First-principles data

Within ωB97M-V//ωB97X-D3(BJ), gaseous CH2FCH2 (name: 2-fluoroethyl radical) (remark: not checked against measurements) is found to have a vertical IP of 9.10 eV, an adiabatic ionisation potential (AIP) for forming the rearranged cation of 7.59 eV, an electron affinity (vertical) of 0.07 eV, an adiabatic EA (anion relaxes to weakly associated fragments) of 1.80 eV and an E(neutral) − E(anion) at the optimised anion geometry (weakly bound fragments) of 3.82 eV.